AgAlSiO4 (P63)
functional: r²SCAN
EST (electron): 0.88 eV
self-trapped electron level depth: 2.66 eV
Ag-centered electron polaron level depth: 2.66 eV

Ti10O13 (C2/m)
functional: r²SCAN
mass density: 4.91 g/cm^3
formation energy ΔEcp relative to the most competing phases: 38 meV atom⁻¹
cohesive energy of the solid: 6.64 eV/atom
density of states at the Fermi level: 0.27 per eV per atom

IrV3O9 (P-6c2)
functional: r²SCAN
shear modulus: 15 GPa
modulus of elasticity in tension: 41 GPa

Zr2OsPd2Cd2 (I4/mmm)
functional: r²SCAN
bulk modulus B0: 119 GPa

Pt2SbTe3 (P-3m1), (0001) surface plane, slab: large
functional: r²SCAN
ΔE_C* (r2SCAN): 4.85 eV
*CH3 adsorption energy ΔE from r2SCAN: 0.55 eV
atomic carbon adsorption energy minus CH3 adsorption energy from the r²SCAN meta-GGA: 4.30 eV

B2SO6 (P21/c)
functional: r2SCAN+rVV10
enthalpy of formation: -1.97 eV/atom

Sb4TeSe5 (P2/m)
functional: r2SCAN+rVV10
cell volume per atom: 28.1 Å3/atom

Sr9Y2Bi2Se9 (C2/m)
functional: r²SCAN
cell volume per atom: 31.1 Å3/atom